Computed values

Task: estimate the r2SCAN-L result for ReMoSSe3 [P3m1, trigonal].
Answer: theoretical Eg 0.00 eV

Q: What does r2SCAN+D3(BJ) give for PNO [Cc] (+1.5% biaxial strain in the (001) plane)?
A: The theoretical Eg is 5.75 eV.

Q: What does HSE06 give for YAu2Mg2 [I4/mmm] (remark: without LO-TO splitting)?
A: The maximum zone-center phonon frequency (no LO-TO splitting) is 330 cm⁻¹.

Q: What does PET-OMAD-S (machine-learned potential) give for AuGeSiP3 [Cm, monoclinic]?
A: The K0 is 93 GPa.

Task: estimate the PBEsol result for Zr2AgAl3 [R-3m, rhombohedral].
Answer: lowest ω_opt(Γ) (< 0 if imaginary) 113.6 cm⁻¹, phonon-limited in-plane resistivity ρab at room temperature 47.89 micro-ohm cm, c-axis electron-phonon resistivity at room temperature 43.74 micro-ohm cm and electronic MFP λe (T = 300 K) 4.927 nm

Task: estimate the PET-MAD-S 1.6 (machine-learned potential) result for Ba4Pb2BiAsSb2 [Pm, monoclinic] (remark: without LO-TO splitting).
Answer: maximum zone-center phonon frequency (no LO-TO splitting) 170 cm⁻¹

Q: What does TASK give for CaPtSe6 [P-1, triclinic] (remark: doubtful)?
A: The harmonic mean of the directional hole effective masses is 0.461 m₀.

Task: estimate the r2SCAN result for PbS2 [Pa-3] (remark: without LO-TO splitting).
Answer: maximum zone-center phonon frequency (no LO-TO splitting) 489 cm⁻¹

Q: What does r2SCAN+rVV10 give for Mn2Ge [P63/mmc]?
A: The density of states within about 0.2 eV of the Fermi energy is 0.468 states/eV per atom, the DOS spin polarization near EF is -14.17 % and the maximum local spin moment is 3.420 μ_B.

Task: estimate the r2SCAN result for InGa3PAs3 [R3m, rhombohedral] (+3% [1-100] uniaxial strain, lateral dimensions fixed).
Answer: E(ε) − E(0) 8.299 meV atom⁻¹ and applied uniaxial stress (σ > 0 for tension) 3.675 GPa

Q: What does r2SCAN give for AlCu [P6/mmm, hexagonal] (uniaxial strain ε = +2.4% along [1-100]) (remark: doubtful: the k-mesh, or the interpolation on it, may be too coarse; without LO-TO splitting)?
A: The maximum zone-center phonon frequency (no LO-TO splitting) is 357 cm⁻¹.

Task: estimate the DD-RSH-CAM result for Cu6SnWSe4S4 [Imm2, orthorhombic] ((010) in-plane biaxial strain of +2.4%, no out-of-plane cell relaxation).
Answer: theoretical minimum direct band gap 1.794 eV

Task: estimate the r2SCAN result for InAlPAs [R3m, rhombohedral] ((0001) plane strained biaxially by -1%).
Answer: theoretical minimum direct band gap 1.773 eV

Q: What does r2SCAN give for K6O2S [P-31m, trigonal] (remark: without LO-TO splitting)?
A: The maximum zone-center phonon frequency (no LO-TO splitting) is 300 cm⁻¹.

Task: estimate the r2SCAN result for In2PSb [Pmc2_1, orthorhombic].
Answer: E_form -0.27 eV per atom

Task: estimate the r2SCAN result for NiAs-type scandium monotelluride ((11-20) in-plane biaxial strain of +2%, no out-of-plane cell relaxation).
Answer: lowest ω_opt(Γ) (< 0 if imaginary) 110.7 cm⁻¹